Simulation summary

We ran PBEsol+D3 on MgO in F-43m (on the lattice of ZnO) and found that its Poisson's ratio (Hill average) is 0.368, its longitudinal speed of sound in a polycrystal is 7.883 km/s, its transverse speed of sound in a polycrystal is 3.601 km/s and its elastic Debye temperature is 532.4 K. When unstrained MgO (Fm-3m) is measured, the longitudinal speed of sound is 9.71 km/s (298 K), the transverse speed of sound is 6.04 km/s (isotropic average) and the Debye temperature is 946 K (limit as T approaches 0 K). When unstrained MgO (rock salt, Fm-3m) is measured, the Poisson's ratio is 0.184 (293 K, Hill average of single-crystal constants, resonance).